DFT results

Within GLLB-SC, half-Heusler PtHfGe is found to have an electron band mass of 0.85 m₀.
zinc-blende beryllium selenide (ε_biax = -2.25% in the (001) plane) was studied in GGA-PBE, where its electron band mass equals 0.35 m₀.
Within AM05, InBN2 [P-4m2] is found to have an electron band mass of 0.17 m₀.
Ge2STe [R3m] (ε_biax = -0.75% in the (0001) plane) was studied in rev-vdW-DF2, where its electron band mass equals 0.35 m₀.
aluminum nitride was studied in LDA, where its electron band mass equals 0.31 m₀.
Cd2MgSe3 [I-4m2] was studied in GGA-PBEsol, where its electron band mass equals 0.10 m₀.
wurtzite ZnO [P63mc] (at 2.5 GPa) was studied in GGA-PBEsol, where its electron band mass equals 0.13 m₀. When ZnO (wurtzite, P63mc) at ambient pressure is measured, the electron mass is 0.27 m_e.
chalcopyrite lithium gallium telluride was studied in r²SCAN, where its electron band mass equals 0.51 m₀.
Within GGA-PBE, LiF [Fm-3m] (+1.5% uniaxial strain along [001], other dimensions held) is found to have an electron band mass of 0.80 m₀.
Within GGA-PBE, omeiite (OsAs2) [Pnnm] is found to have an electron band mass of 0.30 m₀.
ZnMgO2 [P3m1] was studied in PBEsol+D3, where its electron band mass equals 0.24 m₀.
InGa2P3 [P3m1] was studied in r²SCAN, where its electron band mass equals 0.11 m₀.
Within AM05, zinc-blende GaP [F-43m] (+1.6% biaxial strain in the (001) plane, other dimensions held) is found to have an electron band mass of 0.33 m₀. In the lab, unstrained GaP (zincblende, F-43m) shows an electron mass of 0.35 m_e.
3C-silicon carbide [F-43m] was studied in GGA-PBEsol, where its electron band mass equals 0.29 m₀. Experimentally, SiC (F-43m) has an electron mass of 0.31 m_e (zincblende).
Within LDA, GaAl2N3 [I4/mmm] is found to have an electron band mass of 0.47 m₀.
Al4AsP3 [P-43m] was studied in r²SCAN, where its electron band mass equals 0.30 m₀.
Within LDA, InCl [Cmcm] is found to have an electron band mass of 0.21 m₀.
2H-tin(IV) sulfide (biaxially strained by +2% in the (0001) plane, cell otherwise fixed) was studied in LDA, where its electron band mass equals 0.38 m₀.
Within GFN1-xTB (tight binding), boron arsenide [P-6m2] (remark: doubtful) is found to have an electron band mass of 0.75 m₀.
SnSiO4 [I-4] ([001] axis strained by -3.6%, remaining dimensions unchanged) was studied in GLLB-SC, where its electron band mass equals 0.66 m₀.
zinc-blende GaAs [F-43m] (at 4 GPa) was studied in r2SCAN+rVV10, where its electron band mass equals 0.07 m₀. Experiment gives GaAs (zinc blende, F-43m) at ambient pressure an electron mass of 0.067 m_e (0 K).
B2NP [P-4m2] (ε_biax = -1.5% in the (001) plane) was studied in GFN1-xTB (tight binding), where its electron band mass equals 0.95 m₀.
Within MS2, rock-salt magnesium sulphide [Fm-3m] (ε_biax = +2% in the (001) plane) is found to have an electron band mass of 0.36 m₀.
AlCaSiH [P3m1] (ε_biax = -3% in the (0001) plane) was studied in LDA, where its electron band mass equals 0.36 m₀.
Within GLLB-SC, rhombohedral KNbO3 [R3m] (remark: doubtful) is found to have an electron band mass of 0.77 m₀.
cubic zirconium oxysulfide was studied in mBJ, where its electron band mass equals 1.06 m₀.
Ag3LiCl4 [Pm-3m] was studied in GGA-PBEsol, where its electron band mass equals 0.27 m₀.
Within LDA, indium(III) phosphide (ε_biax = -1% in the (111) plane) is found to have an electron band mass of 0.05 m₀. Experiment gives unstrained InP (F-43m) an electron mass of 0.075 m_e (300 K).
delafossite CuScO2 [R-3m] was studied in GGA-PBEsol (remark: doubtful), where its electron band mass equals 0.65 m₀.
Within r²SCAN, marshite (cuprous iodide) is found to have an electron band mass of 0.18 m₀. In the lab, it shows an electron mass of 0.33 m_e.
Within revTPSS, rock-salt sodium bromide [Fm-3m] is found to have an electron band mass of 0.33 m₀.
lanthanum oxytelluride [I4/mmm] (ε_biax = +4.5% in the (001) plane) was studied in GGA-PBE (remark: doubtful), where its electron band mass equals 1.79 m₀.